First-principles data

Crystal & Space group & System & Functional & Remark & Result \\
\hline
tetragonal Ti₂N & P4₂/mnm & manganese impurity atoms dissolved, rich limits set by the pure elements or spontaneous vacancies, ignoring other compounds & RPBE on r²SCAN geometries & the same calculation in r2SCAN missed its lab check & equilibrium activation energy of diffusion by Ti vacancies, from its most stable site (Ti-rich) 5.35 eV; equilibrium activation energy of diffusion by Ti vacancies, from its most stable site (N-rich) 3.57 eV \\
cubic TiN & Fm3̄m & ruthenium impurity atoms dissolved, rich limits set by the pure elements or spontaneous vacancies, ignoring other compounds & RPBE on r²SCAN geometries & the same calculation in r2SCAN missed its lab check & equilibrium activation energy of diffusion by Ti vacancies, from its most stable site (Ti-rich) 4.75 eV; equilibrium activation energy of diffusion by N vacancies, from its most stable site (Ti-rich) 3.81 eV; equilibrium activation energy of diffusion by Ti vacancies, from its most stable site (N-rich) 2.99 eV; equilibrium activation energy of diffusion by N vacancies, from its most stable site (N-rich) 9.10 eV \\